| crystal | system | theory | remark | segregation energy relative to a substitutional site in bulk Cu (negative = favorable segregation) [eV] |
|---|---|---|---|---|
| Mg at the Σ3 (112)[1-10] symmetric tilt grain boundary in fcc Cu | substituting for Cu 2.5 Å from the boundary plane, one solute atom per 0.63 nm² | r2SCAN meta-GGA | this method missed its lab check | -0.07 |